{"compound": "monoclinic HfO₂", "space_group": "P2₁/c, no. 14", "system": "(Sc(Hf) + In(Hf)) complex, charge -1, spin 1/2, about C1 symmetry, nucleus: Sc with 7 O at 2.09 to 2.26 Å, part of the defect, 2.1 Å from the atom with the most spin", "method": "DD-PBE0 on HSE06 geometries", "remark": "transition-metal guests' couplings missed their lab check; a lower, rearranged state exists", "isotropic component of the ⁴⁵Sc hyperfine interaction [MHz]": -15.4, "anisotropic hyperfine constant b of ⁴⁵Sc (A∥ = a + 2b) [MHz]": -0.64}
{"compound": "periclase (MgO)", "system": "(Ti(Mg) + Sc(Mg)) complex, charge +1, spin 1, about C2v symmetry, nucleus: Sc with 6 O at 2.10 to 2.13 Å, part of the defect, 2.88 Å from the atom with the most spin", "method": "DD-PBE0 on HSE06 geometries", "remark": "transition-metal guests' couplings missed their lab check", "isotropic component of the ⁴⁵Sc hyperfine interaction [MHz]": -8.41, "anisotropic hyperfine constant b of ⁴⁵Sc (A∥ = a + 2b) [MHz]": -2.32}
{"compound": "wurtzite AlN", "space_group": "P6₃mc, no. 186", "system": "(Sc(Al) + Hf(Al)) complex, charge -1, spin 1, about Cs symmetry, nucleus: Sc with 4 N at 2.09 to 2.15 Å, part of the defect, 2.79 Å from the atom with the most spin", "method": "PBEsol on HSE06 geometries", "remark": "transition-metal guests' couplings missed their lab check; the orbital term is left out, and may be large", "isotropic component of the ⁴⁵Sc hyperfine interaction [MHz]": 5.02, "anisotropic hyperfine constant b of ⁴⁵Sc (A∥ = a + 2b) [MHz]": 8.12}
{"compound": "monoclinic ZrO2", "space_group": "P21/c", "system": "F on O's site next to Sc on Zr's site, charge +1, spin 1/2, on the O site with 3 Zr at a mean 2.09 Å, about C1 symmetry, nucleus: Sc with 6 O at 2.08 to 2.22 Å and 1 F at 2.19 Å, part of the defect, 2.16 Å from the atom with the most spin", "method": "hybrid DFT (HSE06)", "remark": "transition-metal guests' couplings missed their lab check", "isotropic component of the ⁴⁵Sc hyperfine interaction [MHz]": -12.0, "anisotropic hyperfine constant b of ⁴⁵Sc (A∥ = a + 2b) [MHz]": -0.29}